Simulation summary

- wurtzite-structure Ga₀.₇₅Sc₀.₂₅N with 16.7% of its cation sites occupied by La, stress-free, one quasi-random Ga28Sc12La8N48 cell: r²SCAN+rVV10 mean Born effective charge of N (perpendicular to c) -3.03 e, mean Born effective charge of N (along c) -3.15 e
- amorphous InGaZnO4 of low density (5.53 g/cm³), 24 Zn atoms, defect-free, quenched sample 4: r²SCAN with semicore states (remark: such values missed their lab check; a learned potential made the glass) mean size of the quadrupole coupling C_Q of ⁶⁷Zn (over all) 23.9 MHz, mean size of the quadrupole coupling C_Q of ⁶⁷Zn (over the 22 bonded to 4 O) 24.5 MHz
- interstitial H at the Σ7 (321)[-111] symmetric tilt grain boundary in CsCl-type RuAl, one solute atom per 1.00 nm²: RPBE (remark: not checked against measurements) segregation energy from an interstitial site in bulk RuAl (negative if bound) (most stable site) -0.40 eV
- pair of neutral Cl and Te atoms in vacuum, lowest electronic state found, relative to the separate atoms: scalar-relativistic r²SCAN (remark: not checked against measurements) interaction energy (0.25 Å apart) 9223.5 eV, interaction energy (0.3 Å apart) 6154.3 eV, interaction energy (0.35 Å apart) 4168.8 eV, interaction energy (0.4 Å apart) 2927.3 eV, interaction energy (0.45 Å apart) 2128.4 eV, interaction energy (0.5 Å apart) 1595.1 eV
- Pca2₁ Hf₀.₅Zr₀.₅O₂ with 12.5% Tb on cation sites, compensated by vacancies on 3.12% of O sites, stress-free, one quasi-random Hf14Zr14Tb4O62 cell: r²SCAN (remark: not checked against measurements) lattice constant a 5.281 Å, lattice constant b 5.095 Å, lattice constant c 5.146 Å
- (0001)-oriented α-Al₂O₃ with a hydroxylated surface (15.3 bridging OH sites/nm²), gain peak (mostly the O-H stretch of OH bonded to Hf) in the infrared difference spectrum (after less before, reacting groups only, field normal to the surface, 20 cm-1 line width) of the step O-HfCl3* + H2O → O-HfCl2(OH)* + HCl (earlier: HfCl4 binds at O-H and loses Cl as HCl), 1.4 nm² cell: r²SCAN+rVV10 (remark: such values missed their lab check in r2SCAN+rVV10; the product may have lower forms) harmonic wavenumber 3847 cm-1
- 3C-SiC (space group F-43m), Hf on Si's site, neutral, 1e20 defects/cm³: PBEsol (partly with r²SCAN force constants) + T-matrix and Boltzmann transport (remark: the same calculation in r2SCAN missed its lab check; from a small supercell, whose images affect the defect strongly) lattice thermal conductivity at 300 K (free paths limited by boundaries to 20 nm) 30.0 W/(m K), lattice thermal conductivity at 300 K (free paths limited by boundaries to 100 nm) 64.5 W/(m K), lattice thermal conductivity at 300 K (free paths limited by boundaries to 1000 nm) 96.0 W/(m K)
- the first intermediate in the aqueous cleavage of the Si-Si bond of Si(GeH3)2(OH)-SiH3 (a cluster model of SiGe) by HF2⁻, 3 further explicit waters, etchant at 1 mol/L, associative path; at this point: adduct: ωB97M-V/SMD//B3LYP-D4 Si-Si Wiberg bond order (bond to the leaving group) 0.95, intrinsic atomic orbital charge on the central Si 0.68 e, intrinsic atomic orbital charge on the leaving Si 0.36 e, Si-F Wiberg bond order (new bond) 0.38
- amorphous SiO2, reaction Si-O + H2O → Si-OH + H-O of one molecule with one Si-O bond, at one 1.63 Å bond picked for a low transition state, with the attacked Si bonded to 4 O, and the leaving O to 2 Si at an angle of 117° to the bond: PBE0-D3(BJ) on r²SCAN+rVV10 geometries (remark: not checked against measurements; a learned potential made the glass) energy of the molecule beside the bond before it reacts (relative to the free gas and the empty glass) -0.33 eV
- Gd,Sc-codoped polar orthorhombic (Pca2_1) Hf₀.₅Zr₀.₅O₂ with Gd on 6.25% and Sc on 6.25% of the cation sites and compensating vacancies on 3.12% of the O sites, stress-free, one quasi-random Hf14Zr14Gd2Sc2O62 cell, single domain, axis 1 the long one and 3 along the polarization as counted from fluorite: GGA-PBEsol (remark: not checked against measurements; the polar phase is strongly distorted) elastic constant C44 63 GPa, elastic constant C55 51 GPa, elastic constant C66 84 GPa
- ZrO₂ in the tetragonal P42/nmc structure with Pb replacing 3.12% of the cations, charge-balanced by vacancies on 1.56% of the O sites, stress-free, one quasi-random Zr31PbO63 cell: GGA-PBEsol (remark: not checked against measurements) shortest edge of the pseudocubic cell 5.082 Å, middle edge of the pseudocubic cell 5.082 Å, longest edge of the pseudocubic cell 5.190 Å
- clean TiN(100) surface, reaction [CH3S]* + MoCl5 → Cl* + [CH3S]MoCl4* at a full inhibitor layer of methanethiol (bound by MeSH → CH3S* + ½ H2; 6.2 per nm²), less one molecule per cell,, 1.78 nm² cell: r²SCAN+rVV10 (remark: not checked against measurements; from a constrained structure, not a true saddle; the top may be a constrained point on the way into the layer) transition-state energy (relative to the separated reactants) -1.38 eV